{"compound": "Mo(110) with one in four surface atoms substituted by Al", "method": "r2SCAN+rVV10", "remark": "the added element's arrangement is assumed", "work function Φ [eV]": 4.62}
{"compound": "titanium monosilicide", "space_group": "Pnma", "system": "(210) facet, outer planes as cut: Ti2/Si2/Si2/Ti2 at depths of 0.0/0.1/1.8/1.9 Å, axes: 6.5 × 3.6 × 5.0 Å", "method": "RPBE//rev-vdW-DF2", "remark": "not checked against measurements", "work function Φ [eV]": 3.73}